Formula, Symmetry, Theory, Result
rhombohedral LaGaO3, R-3c, "an optimally tuned hybrid (PBE-based, with a spin-orbit correction)", min. direct gap minus Eg (optimally tuned hybrid DFT) 0.11 eV
Li₂Na₃O₆Re, #12, "an optimally tuned hybrid (PBE-based, with a spin-orbit correction)", min. direct gap minus Eg (optimally tuned hybrid DFT) 0.07 eV
BrI₂Lu, #12, "an optimally tuned hybrid (PBE-based, with a spin-orbit correction)", min. direct gap minus Eg (optimally tuned hybrid DFT) 0.06 eV
Ga₅O₁₂Sc₃, #4, "an optimally tuned hybrid (PBE-based, with a spin-orbit correction)", min. direct gap minus Eg (optimally tuned hybrid DFT) 0.00 eV
B₁₂MgSi₂, #62, an optimally tuned hybrid (PBE-based), min. direct gap minus Eg (optimally tuned hybrid DFT) 0.09 eV; tuned short-range Fock exchange fraction α 24.4 %; Wannier function spread (tuning orbital) 1.99 Å²
C₄CuN₃, #9, "an optimally tuned hybrid (PBE-based, with a spin-orbit correction)", min. direct gap minus Eg (optimally tuned hybrid DFT) 0.06 eV
C₃Ge₂Si, #36, "an optimally tuned hybrid (PBE-based, with a spin-orbit correction)", min. direct gap minus Eg (optimally tuned hybrid DFT) 0.00 eV
Cu2Mg2Se3, R-3m, "an optimally tuned hybrid (PBE-based, with a spin-orbit correction)", min. direct gap minus Eg (optimally tuned hybrid DFT) 0.18 eV